Q: What does MS2 give for HfGeSi4N8 (Pm) (remark: doubtful)?
A: The hole mass (harmonic mean over directions) is 1.345 m_e.